{"formula": "Ga4AlN3As2", "sg": "Imm2, #44", "xc": "vdW-DF3-opt2", "remark": "doubtful: it includes the strain energy of another functional's geometry", "formation energy from the elements [eV atom⁻¹]": -0.45}
{"formula": "Mg3Y2O6", "sg": "R3m", "xc": "MACE-MPA-0+D3(BJ) (machine-learned potential)", "formation energy from the elements [eV atom⁻¹]": -3.11}
{"formula": "TiNiSb", "sg": "P4/nmm, #129", "xc": "PBEsol", "formation energy from the elements [eV atom⁻¹]": -0.48}
{"formula": "CuNiP", "sg": "F-43m, #216", "xc": "PBEsol", "formation energy from the elements [eV atom⁻¹]": -0.30}
{"formula": "Ni3Sn-type La3Al", "sg": "P63/mmc", "xc": "AM05", "remark": "doubtful: it includes the strain energy of another functional's geometry", "formation energy from the elements [eV atom⁻¹]": -0.16}
{"formula": "calcium stannate (CaSnO3)", "sg": "R3c, #161", "xc": "SevenNet-0+D3(BJ) (machine-learned potential)", "formation energy from the elements [eV atom⁻¹]": -2.40}
{"formula": "NaLaScNbO6", "sg": "R3, #146", "xc": "MACE-MPA-0 (machine-learned potential)", "formation energy from the elements [eV atom⁻¹]": -3.12}
{"formula": "PtNi3O6", "sg": "R3, #146", "xc": "HSE06", "formation energy from the elements [eV atom⁻¹]": -0.96}